Simulation summary

[r2SCAN+rVV10 with HSE06 band edges] WTeS/WSe₂ van der Waals heterostructure (remark: this method failed a lab check: barrier for holes): valence-band offset (bottom layer minus the top layer) = 0.768 eV
[r2SCAN+rVV10 with HSE06 band edges] ZrS₂/Mo₀.₅W₀.₅Se₂ van der Waals heterostructure (remark: this method failed a lab check: barrier for holes): valence-band offset (bottom layer minus the top layer) = 1.48 eV